r²SCAN gives C8H8O2Se2 in P-1 (at the lattice parameters of C8H8O2S2) a theoretical E_gap of 1.18 eV.
GW (G₀W₀@r2SCAN) gives Ba2Ag2ZrSe4S in Cm a theoretical E_gap of 1.01 eV.
HSE06+D3(BJ) gives C12H10N2Te2 in P1 (at a pressure of 1.5 GPa) a theoretical E_gap of 2.35 eV.
HSE gives Ru7Ni in Fm-3m a theoretical E_gap of 0.00 eV.